First-principles data

## monoclinic HfO2 in P2_1/c, No. 14, tantalum in an interstitial position, charge -2, spin 1/2, about C1 symmetry, nucleus: Hf with 7 O at 2.03 to 2.24 Å, 5.23 Å from the atom with the most spin
HSE06 results
remark: hardly checked against measurements for such a metal; this charge is never the stable one; the orbital term is left out, and may be large; the isotropic part lacks core polarization
isotropic hyperfine coupling constant of ¹⁷⁷Hf: 23.4 MHz
¹⁷⁷Hf anisotropic hyperfine parameter b (A∥ = a + 2b): 1.41 MHz